Computed values

| Compound | Case | Functional | Remark | Result |
|---|---|---|---|---|
| CH3CH2OH adsorbed on Ir(111) precovered with 2.5 Me-amd per nm² | 1.61 nm² cell, Me-amd: N,N'-dimethylacetamidinate | r2SCAN+rVV10//rev-vdW-DF2 | the same calculation in rev-vdW-DF2 missed its lab check on clean surfaces | adsorption energy (negative if bound) -0.89 eV |
| SiH4 adsorbed on Si-terminated NiSi2(111) precovered with 15.6 Ni per nm² | surface cell area 1.15 nm² | r2SCAN+rVV10//rev-vdW-DF2 | the same calculation in rev-vdW-DF2 missed its lab check on clean surfaces | adsorption energy (negative if bound) -2.01 eV |
| AlMe2(OiPr) adsorbed on Ge(100)-(2×1), with one Cl on each dimer atom | coverage 0.78 per nm², intact | RPBE-D3//r2SCAN+rVV10 | not checked against measurements; counts from the monomer, though the vapour can be largely dimers; at best metastable, as a reacted form is lower in r2SCAN+rVV10 | adsorption energy (negative if bound) -0.40 eV |
| Rh(EtCp)(CO)2 adsorbed on Rh(111) precovered with 10.2 O per nm² | surface cell area 1.57 nm² | r2SCAN+rVV10//rev-vdW-DF2 | the same calculation in rev-vdW-DF2 missed its lab check on clean surfaces; the slab's lower magnetic state isn't used | adsorption energy (negative if bound) -3.16 eV |
| Ru(Me-amd)2(CO)2 adsorbed on Ru/Si-terminated CsCl-type RuSi(110) | Me-amd: N,N'-dimethylacetamidinate | rev-vdW-DF2 | this method missed its lab check | adsorption energy (negative if bound) -1.29 eV |
| SiCl4 adsorbed on Si-terminated C54-TiSi2(111) precovered with 3.3 (Cp) per nm² | surface cell area 1.82 nm² | rev-vdW-DF2 | this method missed its lab check on clean surfaces | adsorption energy (negative if bound) -0.41 eV |
| CHCCCH adsorbed on Al/Ru-terminated RuAl(110) | - | r2SCAN+rVV10//rev-vdW-DF2 | the same calculation in rev-vdW-DF2 missed its lab check; the slab's lower magnetic state isn't used | adsorption energy (negative if bound) -4.59 eV; formation energy (against CH4(g) and H2(g)) 5.14 eV |
| atomic Cl adsorbed on Si-terminated tetragonal WSi2(112) precovered with 4.8 CH3 per nm² | 1.24 nm² cell | optB88-vdW//rev-vdW-DF2 | the same calculation in rev-vdW-DF2 missed its lab check on clean surfaces | adsorption energy (negative if bound) -2.89 eV; change in adsorption energy from the clean surface (positive if weaker) 0.91 eV |